{"compound": "YScGa4N6", "space_group": "Cm", "method": "MACE-MPA-0 (machine-learned potential)", "atomic volume [Å3/atom]": 13}
{"compound": "TiWO4", "space_group": "Pnc2, #30", "method": "PET-OMAD-S (machine-learned potential)", "atomic volume [Å3/atom]": 11}
{"compound": "NiCo3Si4", "space_group": "R3, #146", "system": "biaxial ε∥ = -1.5%, (0001) plane", "method": "PET-OMat-S (machine-learned potential)", "strain energy per atom [meV atom⁻¹]": 6.597, "average in-plane normal stress (+ tensile, − compressive) [GPa]": -6.422}
{"compound": "MoWS4", "system": "2D sheet, under an in-plane biaxial strain of -1%", "method": "GFN1-xTB (tight binding)", "electron effective mass [m_0]": 0.55}